[transition-state theory on rev-vdW-DF2//r2SCAN+rVV10] clean (100) surface of TiN, reaction C2H5S2* → C2H4 + HS* + S* at a full inhibitor layer of 1,2-ethanedithiol (bound by ethanedithiol → C2H5S2* + ½ H2; 3.4 per nm²), 1.78 nm² cell (remark: r2SCAN+rVV10 missed its lab check on layers' densities and losses; a structure isn't fully relaxed; the reference surface relaxed to a lower form; with estimated vibrations): Arrhenius Ea,fwd at 250 °C = 1.59 eV, lg(k_forward/s⁻¹) at 250 °C = -0.7, log10 of the forward rate per site in s⁻¹ at 250 °C, ignoring the reverse reaction = -0.7
[r2SCAN+rVV10] AlN(0001), with NH2 on three in four of the top Al atoms and NH3 on the rest, reaction Mo(PhEt)2 → Mo(PhEt)* + PhEt (Mo(PhEt)2 = bis(ethylbenzene)molybdenum), 1.00 nm² cell (remark: this method missed its lab check on barriers; a higher saddle may lie on the way; a lower path may exist; a structure isn't fully relaxed; an unconfirmed saddle; the polar slab has an unscreened field): TS energy relative to separated reactants = 1.11 eV
[transition-state theory on optB88-vdW//r2SCAN+rVV10] amorphous MoO3 with 4.1 OH per nm² (a model of molybdenum's native oxide), HfCl4 adsorbed on a full inhibitor layer of bis(dimethylamino)dimethylsilane (bound by SiMe2(NMe2)2 + H* → SiC4H12N* + C2H7N; 2.0 per nm²), less one molecule per cell,, 1.46 nm² cell, gas at 10 Pa (remark: not checked against measurements; one patch of a glass that a learned potential made; with estimated vibrations): log10 of the equilibrium fractional coverage by the intact molecule at 250 °C, ignoring reactions = -1.4
[transition-state theory on r2SCAN+rVV10] α-cristobalite SiO2(101) with a surface NH2 density of 4.9 nm⁻², reaction N-H* + Ru(tmm)(CO)3 → N-Ru(CO)3(tmm·H)* (Ru(tmm)(CO)3 = tricarbonyl(trimethylenemethane)ruthenium), 1.63 nm² cell, gas at 10 Pa (remark: this method missed its lab check on sticking probabilities; a lower path may exist; the product can fall back, so it assumes a further step that takes 1 s; the slab has a lower form; the surface is metastable, as it has a lower form; with estimated vibrations): log10 of the net rate per site in s⁻¹ at 150 °C, ignoring competing reactions = -10.9, log10 of the net rate per site in s⁻¹ at 250 °C, ignoring competing reactions = -11.4, log10 of the net rate per site in s⁻¹ at 350 °C, ignoring competing reactions = -11.8, log10 of the net rate per site in s⁻¹ at 450 °C, ignoring competing reactions = -12.1
[optB88-vdW//r2SCAN+rVV10] bare W(110), reaction Hf(NMe2)4 → C8H23HfN4* + H* (by C-H scission; Hf(NMe2)4 = tetrakis(dimethylamido)hafnium) at a full inhibitor layer of butylsilane (bound by SiH3(nBu) → SiC4H11* + ½ H2; 4.7 per nm²), 1.48 nm² cell (remark: not checked against measurements; a product has no bond to the surface, and might desorb): reaction energy to the adsorbed products, relative to the separated reactants = 0.87 eV
[optB88-vdW//r2SCAN+rVV10] a-Si2N2O with NH2, OH and NH surface densities of 1.7, 3.4 and 3.4 nm⁻², reaction O-H* + Hf(MeCp)2Me(OMe) → O-Hf(MeCp)2(OMe)* + CH4 (Hf(MeCp)2Me(OMe) = methoxo(methyl)bis(methylcyclopentadienyl)hafnium), 1.18 nm² cell (remark: not checked against measurements; its edge-sharing tetrahedra may be unusually reactive; one patch of a glass that a learned potential made; the slab has a lower form): reaction energy to the adsorbed products, relative to the separated reactants = -2.68 eV, energy of the separated products relative to the separated reactants = -2.41 eV, overall energy change from isolated reactants to isolated products (with annealing of the surface) = -2.61 eV, product desorption energy = 0.27 eV
[rev-vdW-DF2//r2SCAN+rVV10] (2×1)-reconstructed Si0.5Ge0.5(100) with each dimer atom capped by one H, reaction Ge-H* + MoCl5 → Ge-Cl* + MoHCl4, 1.22 nm² cell (remark: r2SCAN+rVV10 missed its lab check on barriers; one random arrangement of the alloy): activation energy from the adsorbed state = 0.59 eV, TS energy relative to separated reactants = -0.21 eV
[transition-state theory on rev-vdW-DF2//r2SCAN+rVV10] amorphous HfO2 with 6.7 OH per nm², reaction O-H* + HfCl4 → O-HfCl3* + HCl at a full inhibitor layer of butyl(dimethylamino)dimethylsilane (bound by SiMe2(nBu)(NMe2) + H* → SiC6H15* + C2H7N; 2.5 per nm²), 1.19 nm² cell, gas at 10 Pa (remark: not checked against measurements; from a constrained structure, not a true saddle; one patch of a glass that a learned potential made; other bonds change too; the separated products may be too high; the top may be a constrained point on the way into the layer; with estimated vibrations): log10 of the net rate per site in s⁻¹ at 150 °C, ignoring competing reactions = -18.3, log10 of the net rate per site in s⁻¹ at 250 °C, ignoring competing reactions = -15.1, log10 of the net rate per site in s⁻¹ at 350 °C, ignoring competing reactions = -13.0